Calculated properties

## CoLi2Cl4 [Cmmm]
DFT (PBE) results
volume per atom: 19.5 Å³/atom